Simulation summary

c-In$_{2}$O$_{3}$, P$_\text{O}$ defect, charge +2, spin 1/2, about C1 symmetry, nucleus: P with 1 O at 1.61 Å and 3 In at 2.36 to 2.74 Å, part of the defect and with the most spin; DD-PBE0 on HSE06 geometries (remark: this charge is never the stable one); ∫(ρ↑ − ρ↓) dV over the atom's Voronoi cell: 0.599 electrons
β-Ga$_{2}$O$_{3}$, F$_\text{O}$-Zn$_\text{Ga}$ pair, charge +1, spin 1/2, on the Ga site with 4 O at a mean 1.84 Å and the O site with 3 Ga at a mean 1.91 Å, about C1 symmetry, nucleus: Zn with 3 O at 1.86 to 1.96 Å and 1 F at 2.02 Å, part of the defect, 1.96 Å from the atom with the most spin; PBEsol on HSE06 geometries; ∫(ρ↑ − ρ↓) dV over the atom's Voronoi cell: 0.010 electrons
zinc-blende InP (F-43m), O on P's site next to Si on In's site, charge +1, spin 1/2, about Cs symmetry, nucleus: In with 1 O at 2.27 Å and 3 P at 2.55 to 2.65 Å, 4.02 Å from the atom with the most spin; DD-PBE0 on HSE06 geometries (remark: this charge is never the stable one); ∫(ρ↑ − ρ↓) dV over the atom's Voronoi cell: 0.047 electrons
HfZrO4 (Pc), C on O's site next to Sc on Hf's site, polar orthorhombic phase, Hf and Zr in alternate (001) planes, charge +2, spin 1/2, on the O site with 1 Hf and 2 Zr at a mean 2.11 Å, about C1 symmetry, nucleus: Zr with 7 O at 2.09 to 2.26 Å, 3.21 Å from the atom with the most spin; HSE; ∫(ρ↑ − ρ↓) dV over the atom's Voronoi cell: 0.009 electrons; s contribution to the site's PAW-sphere spin magnetisation: 0.003 electrons; local p-channel spin population (PAW-sphere projection): 0.001 electrons; d-orbital spin population in the atom's PAW sphere: 0.006 electrons